Simulation summary

Q: What does PBEsol give for a (101̄0)-oriented Ga₂AgPd₂Sc surface [P3̄m1, no. 164] (7.6-Å-thick slab)?
A: The calculated energy gap is 0.0 eV.